Calculations on a (010) film of CaIr2B2 (about 9 Å thick) with EV93 yield a work function Φ of 3.9 eV. Calculations on the (100) surface of Rb2PdH4 (rubidium palladium hydride) [P42/mnm, No. 136] (thickness t = 8.7 Å) with DFT-r2SCAN yield an EA of 1.3 eV.